Simulation summary

Crystal  Case  Theory  Remark  Overall ΔE‡ (no ZPE correction) [eV]
F diffusion toward the bulk at the W(110) surface  F coverage 10.5 nm⁻² (6 per cell), least strongly bound atom, lowest-energy adsorption site → lowest-energy subsurface site (depth ≤ 2.15 Å), others stay on the surface  BEEF-vdW on rescaled rev-vdW-DF2 geometries  not checked against measurements; the saddle leads to a state with another adatom moved  5.28